Ag2SnTeS2 (Imm2, orthorhombic), tin vacancy (V_Sn), growth conditions most conducive to defect formation
functional: r2SCAN+rVV10 with HSE06 band edges
defect formation energy at mid-gap: 1.22 eV